Ba3VO6 [Cmc21] | r2SCAN | gap slope with pressure -8.8 meV/GPa | calculated gap slope with log volume 0.43 eV | calculated least direct gap slope with log volume 0.45 eV | log moment slope with log volume 0.10 | hydrostatic bulk modulus 49.4 GPa
C12H14N2S6 [#2] | r2SCAN+rVV10 | gap slope with pressure -95.9 meV/GPa | calculated gap slope with log volume 1.15 eV | calculated least direct gap slope with log volume 0.60 eV | hydrostatic bulk modulus 12.0 GPa
HgNO4H [#14] | r2SCAN+rVV10 | gap slope with pressure 29.7 meV/GPa | calculated gap slope with log volume -1.03 eV | calculated least direct gap slope with log volume -1.03 eV | hydrostatic bulk modulus 34.6 GPa
C7H7CeN2O8 [#2] | r2SCAN+rVV10 | gap slope with pressure -49.6 meV/GPa | calculated gap slope with log volume 1.21 eV | calculated least direct gap slope with log volume 1.23 eV | hydrostatic bulk modulus 24.5 GPa
C11H11CdN3O8 [#2] | r2SCAN+rVV10 | gap slope with pressure -164 meV/GPa | calculated gap slope with log volume 2.60 eV | calculated least direct gap slope with log volume 2.56 eV | hydrostatic bulk modulus 15.9 GPa
Ti2CsCl7 [#13] | r2SCAN+U+rVV10 | gap slope with pressure -15.9 meV/GPa | calculated gap slope with log volume 0.32 eV | calculated least direct gap slope with log volume 0.47 eV | log moment slope with log volume 0.07 | hydrostatic bulk modulus 20.4 GPa
Co6OF11 [Cm] | r2SCAN+U | gap slope with pressure -26.2 meV/GPa | calculated gap slope with log volume 3.10 eV | log moment slope with log volume 0.12 | hydrostatic bulk modulus 118 GPa
Na3(HSO4)(SO4) [P21/c] | r2SCAN | gap slope with pressure 124 meV/GPa | calculated gap slope with log volume -4.74 eV | calculated least direct gap slope with log volume -4.71 eV | hydrostatic bulk modulus 38.3 GPa
Ga2PbO4 [#40] | r2SCAN | gap slope with pressure -32.8 meV/GPa | calculated gap slope with log volume 2.18 eV | calculated least direct gap slope with log volume 2.01 eV | hydrostatic bulk modulus 66.4 GPa
ScFeSr2O5 [#36] | r2SCAN+U | gap slope with pressure -7.8 meV/GPa | calculated gap slope with log volume 0.84 eV | calculated least direct gap slope with log volume 0.84 eV | log moment slope with log volume 0.04 | hydrostatic bulk modulus 108 GPa
MoSeCl3 [#15] | r2SCAN+U+rVV10 | gap slope with pressure 20.4 meV/GPa | calculated gap slope with log volume -0.34 eV | calculated least direct gap slope with log volume -0.46 eV | log moment slope with log volume 0.32 | hydrostatic bulk modulus 16.7 GPa
InCuAgF6 [#15] | r2SCAN | gap slope with pressure -81.1 meV/GPa | calculated gap slope with log volume 2.92 eV | calculated least direct gap slope with log volume 2.78 eV | log moment slope with log volume 0.22 | hydrostatic bulk modulus 36.0 GPa
GdLiP4O12 [#15] | r2SCAN | gap slope with pressure 84.0 meV/GPa | calculated gap slope with log volume -4.90 eV | calculated least direct gap slope with log volume -4.75 eV | log moment slope with log volume 0.00 | hydrostatic bulk modulus 58.3 GPa
Tl3ZrF7 [R3m] | r2SCAN | gap slope with pressure -63.3 meV/GPa | calculated gap slope with log volume 2.00 eV | calculated least direct gap slope with log volume 0.98 eV | hydrostatic bulk modulus 31.6 GPa
C7H13N3O3 [#4] | r2SCAN+rVV10 | gap slope with pressure -56.5 meV/GPa | calculated gap slope with log volume 0.80 eV | calculated least direct gap slope with log volume 0.66 eV | hydrostatic bulk modulus 14.2 GPa
MoVCr2O6 [#146] | r2SCAN+U | gap slope with pressure -6.1 meV/GPa | calculated gap slope with log volume 1.36 eV | calculated least direct gap slope with log volume 1.32 eV | log moment slope with log volume 0.34 | hydrostatic bulk modulus 221 GPa